Computed values

Q: What does transition-state theory on ωB97M-V//r2SCAN+rVV10 give for the reaction OH* + BuPO3H2 → O2P(OH)Bu* + H2O (BuPO3H2 = butylphosphonic acid) on methylated a-SiO₂ slab modeling SiOCH, bearing 2.8 Si-CH₃ groups and 1.4 OH groups per nm² (in-plane cell area 1.45 nm², pressure of the gas 10 Pa) (remark: r2SCAN+rVV10 missed its lab check on sticking probabilities; one patch of a glass that a learned potential made; the slab may have a lower form)?
A: The log10 of the net rate per site in s⁻¹ at 150 °C, for this reaction in the absence of competing ones is 1.4, the log10 of the net rate per site in s⁻¹ at 250 °C, for this reaction in the absence of competing ones is 0.5, the log10 of the net rate per site in s⁻¹ at 350 °C, for this reaction in the absence of competing ones is -0.1 and the log10 of the net rate per site in s⁻¹ at 450 °C, for this reaction in the absence of competing ones is -0.6.